D019 Al3Y(0001) under a thin melt-quenched SiO2 layer, layer of 39 atoms per nm², mean of 2 samples, 137 Å² surface cell
functional: DFT (r2SCAN)
remark: a learned potential made the layer
mean Al-O bond length between added atoms and the substrate: 1.83 Å
mean Al-Si bond length between added atoms and the substrate: 2.58 Å
mean Y-O bond length between added atoms and the substrate: 2.34 Å
mean Y-Si bond length between added atoms and the substrate: 2.97 Å

unmodified TiN (100) surface, ordered monolayer of the thiol C8H18S (R-SH → RS* + ½ H2, R = octyl), 3.74 × 10¹⁴ molecules/cm², 1 per cell
functional: rev-vdW-DF2
remark: not checked against measurements
reaction energy per molecule (from the uncoated surface and the gas, negative if favourable): -1.72 eV
reaction energy per area (from the uncoated surface and the gas, negative if favourable): -6.4 eV/nm²
work function of the uncoated surface: 3.20 eV

amorphous In-Ga oxide (In:Ga = 1:1), O atom (bonded to 1 In and 2 Ga; 2.47 Å from the defect) at an O vacancy (charge +2; the missing O was bonded to 1 In and 2 Ga; nearest metals Ga at 1.7 Å, Ga at 1.8 Å, In at 2.1 Å, Ga at 3.0 Å and Ga at 3.2 Å)
functional: DFT (r2SCAN)
remark: not checked against measurements; a learned potential made the glass; without the cell's charged background, about 0.2 eV higher per unit of positive charge; with the core hole its sign may differ
initial-state O 1s binding-energy shift (relative to its element's mean in the defect-free film): -0.35 eV
initial-state O 1s binding-energy shift (relative to the same atom without the defect): 0.00 eV

non-polar orthorhombic (Pbcn) HfO2 with Si on 3.12% of the cation sites, stress-free, one quasi-random Hf31SiO64 cell
functional: DFT-PBEsol
remark: not checked against measurements
energy relative to the polar Pca21 phase: 42.7 meV per formula unit

transition state on the gas-phase abstraction pathway from SiH(CH3)3 + H to SiH(CH2)(CH3)2 + H2, doublet pathway
functional: ωB97X-D3(BJ)
magnitude of the imaginary frequency: 1419 cm-1
total Hirshfeld charge on the first reactant's atoms: 0.02 e
net spin population on the first reactant's atoms: 0.60

gas-phase dissociation GeHEt3 → GeEt3 + H
functional: B2GP-PLYP-D3(BJ)//ωB97X-D3(BJ)
remark: not checked against measurements
bond dissociation energy at 0 K: 3.55 eV

α-aluminum oxide, vanadium substituting for aluminum, charge state -1, 3 unpaired electrons, free-carrier scattering neglected, defect concentration 1 × 10²⁰ cm⁻³
functional: HSE06 (partly with r²SCAN force constants) + T-matrix and Boltzmann transport
remark: the same calculation in r2SCAN missed its lab check on dopants that give free carriers; the defect's scattering is probably a little low; leaves out scattering by the defect's spin or reorientation
lattice thermal conductivity at 300 K (perpendicular to c): 32.9 W/(m K)
lattice thermal conductivity at 300 K (along c): 33.9 W/(m K)

4H-SiC (P63mc) with P on 0.781% of the Si sites (3.8×10²⁰ cm⁻³), periodic array of neutral dopants, site beside 4 C (quasi-cubic), at the undoped r2SCAN lattice, site symmetry 3m, no spin-orbit coupling
functional: LAK on r²SCAN geometries
remark: the same calculation in HSE06 missed its lab check; another form is close in energy, and other methods may prefer it
Fermi level above the valence band edge: 3.184 eV
optical effective mass of the electrons: 0.425 m_e
unscreened plasma energy: 1.11 eV

wurtzite zinc(II) oxide (P63mc, hexagonal), osmium substituting for zinc, charge +2, atom: O with 1 Os at 1.91 Å and 3 Zn at 2.06 to 2.11 Å, 1.9 Å from the defect
functional: DFT (r2SCAN)
Bader charge of O (ground state): -1.12 e
change in the Bader charge of O (from the perfect crystal): 0.15 e

C2H5(ads) → C2H4(ads) + H(ads) on Al-terminated RuAl(100)
functional: rev-vdW-DF2
remark: not checked against measurements
reaction energy (each species adsorbed separately): 0.47 eV

tetragonal Al3Os2 (I4/mmm, tetragonal), vacancy-mediated Os self-diffusion jump, jump distance 3.11 Å, fractional displacement (0, -1, 0)
functional: PBEsol + a wind-force scattering model
remark: the same calculation in r2SCAN missed its lab check; its sign is often wrong in transition metals
electron-wind coefficient K, the wind's effective charge times the resistivity (negative if pushed along the electron flow) (current along the jump): -482 μΩ cm

1L-MoS2 on polar 1L α-In2Se3, √7×√7 on 2×2 cells, rotated by 19°, the polar layer strained to fit, the polar layer's dipole towards MoS2, which lies on its fourfold side
functional: HSE06-D3(BJ) on r²SCAN+rVV10 geometries
remark: not checked against measurements
electrostatic potential step (vacuum above minus below): 1.302 V

product complex of the gas-phase protolysis Al(N(CH3)2)3 + CH3OH → Al(N(CH3)2)2(CH3O) + HN(CH3)2, multiplicity: singlet
functional: PW6B95-D3(BJ)//ωB97X-D3(BJ)
remark: not checked against measurements
enthalpy at 298 K relative to the separated reactants: -164.4 kJ/mol

amorphous Ga2O3, Ga atom (neighbours O at 1.81, 1.83, 1.86 and 1.91 Å; nearest metal Ga at 3.02 Å; 2.25 Å from the defect) at an O vacancy (charge +1; the missing O was bonded to 3 Ga; nearest metals Ga at 1.9 Å, Ga at 2.3 Å, Ga at 2.5 Å, Ga at 2.7 Å and Ga at 2.9 Å)
functional: LAK on r²SCAN geometries
remark: a learned potential made the glass; the structure isn't a minimum in HSE06; this form is never the stable one in HSE06
net s spin on the atom (in its PAW sphere): 0.002 electrons
net p spin on the atom (in its PAW sphere): 0.001 electrons
net d spin on the atom (in its PAW sphere): 0.001 electrons

[1-10] Σ3 asymmetric tilt GB of face-centered cubic Al, boundary plane (11-1)/(-1-15)
functional: PBEsol + Landauer transport
remark: the same calculation in r2SCAN missed its lab check
specific resistance: 0.221 fΩ m²
mean electron reflection probability (incident from the (11-1) grain): 23.2 %
mean electron reflection probability (incident from the (-1-15) grain): 26.5 %
Landauer conductance per area: 1.127 ×10¹⁵ S/m²

an O vacancy near the interface of SiO2 on the polar faces of GaN, 3.6 Å into the amorphous SiO2 from interface 1, the Ga face, (0001), of GaN against SiO2, at a site bonded to 2 Si
functional: TASK
remark: one site in one model; a nearby site is lower; a lower state of another sort isn't counted; not converged with the cell's size; the same calculation in HSE06 missed its lab check
transition level above valence band of GaN (+2/0): 1.99 eV

the gas-phase ion-pair formation e⁻ + SiF2(NEtMe) → SiF2⁻ + NEtMe⁺ (rearranged) + e⁻
functional: B2GP-PLYP-D3(BJ)//ωB97X-D3(BJ)
remark: not checked against measurements
thermochemical threshold energy at 0 K: 6.98 eV

OH-covered amorphous SiO2 (4.1 nm⁻²), etch step (*O)SiF3 + HF(g) → *OH + SiF4(g) (HF breaking the last Si-O back bond, with a neighbouring group of the surface as the proton's relay; once the site has reacted with 1 HF), initial first coordination shell of one Si: F at 1.56, 1.57, 1.57 Å and O at 1.59 Å, in-plane cell area 1.45 nm²
functional: r²SCAN+rVV10
remark: one patch of a glass that a learned potential made; one site of one small amorphous model; the saddle covers only a later part of the step; the surface is metastable, as it has a lower form
zero-point correction to the activation barrier (from the adsorbed state): -0.07 eV
zero-point correction to the transition-state energy (relative to the separated reactants): 0.02 eV

non-crystalline HfO2 with an areal fluorine density of 6.7 atoms nm⁻², reaction F* + BuSH → SBu* + HF (BuSH = butanethiol), 1.19 nm² supercell, gas pressure 10 Pa
functional: transition-state theory on r²SCAN+rVV10
remark: this method missed its lab check on sticking probabilities; includes a rearrangement of the surface; one patch of a glass that a learned potential made; other bonds change too; the slab has a lower form
log10 of the net rate per site in s⁻¹, ignoring competing reactions (150 °C): -7.2
log10 of the net rate per site in s⁻¹, ignoring competing reactions (250 °C): -4.2
log10 of the net rate per site in s⁻¹, ignoring competing reactions (350 °C): -3.3
log10 of the net rate per site in s⁻¹, ignoring competing reactions (450 °C): -2.7

non-crystalline In–Ga–Zn oxide with [In]:[Ga]:[Zn] = 2:1:1, O atom (bonded to 3 In at 2.04 to 2.14 Å), pristine structure from quench run 3
functional: r²SCAN with semicore states
remark: such values missed their lab check; a learned potential made the glass
quadrupole coupling C_Q of ¹⁷O: 4.22 MHz

hydrolytic Si–N scission by liquid H2O in a Si(NH2)(OH)2-NHSiH3 cluster representing silicon nitride, microsolvated by 3 additional waters, in pure water, associative channel
functional: ωB97M-V/SMD//B3LYP-D4
remark: this method missed its lab check
electronic energy of the reactant complex relative to the separated reactants: -34.8 kJ/mol
electronic energy of the first transition state relative to the separated reactants (Si-O forms and 2 H transfers): 13.3 kJ/mol
electronic energy of the first intermediate relative to the separated reactants (adduct): -71.0 kJ/mol
electronic energy of the second transition state relative to the separated reactants (H transfer): -27.2 kJ/mol
electronic energy of the second intermediate relative to the separated reactants (adduct): -34.2 kJ/mol
electronic energy of the third transition state relative to the separated reactants (H transfer): -28.0 kJ/mol

a free-standing (001) film of 16 cation layers cut from rutile (P42/mnm) TiO2, bare
functional: r²SCAN+rVV10
remark: not checked against measurements
mean cation Bader charge in cation layer 1 (counted from the surface, mean of both faces): 2.22 e
mean cation Bader charge in cation layer 2 (counted from the surface, mean of both faces): 2.33 e
mean cation Bader charge in cation layer 3 (counted from the surface, mean of both faces): 2.33 e
mean cation Bader charge in cation layer 4 (counted from the surface, mean of both faces): 2.35 e
mean cation Bader charge in cation layer 5 (counted from the surface, mean of both faces): 2.35 e
mean cation Bader charge in cation layer 6 (counted from the surface, mean of both faces): 2.36 e

gas-phase DEA channel Sb(CF3) + e⁻ → Sb⁻ + CF3
functional: ωB97M-V//ωB97X-D3(BJ)
remark: not checked against measurements
thermochemical threshold energy at 0 K: 1.06 eV

gas-phase proton-transfer reaction TaF5 + H2O2 → Ta(OOH)F4 + HF
functional: transition-state theory with Eckart tunneling on PW6B95-D3(BJ)//ωB97X-D3(BJ)
remark: the same calculation in ωB97M-V missed its lab check on rates
log10 of the rate constant in cm³ molecule⁻¹ s⁻¹ (100 °C, high-pressure limit): -17.0
log10 of the rate constant in cm³ molecule⁻¹ s⁻¹ (200 °C, high-pressure limit): -16.3
log10 of the rate constant in cm³ molecule⁻¹ s⁻¹ (300 °C, high-pressure limit): -15.8
log10 of the rate constant in cm³ molecule⁻¹ s⁻¹ (400 °C, high-pressure limit): -15.4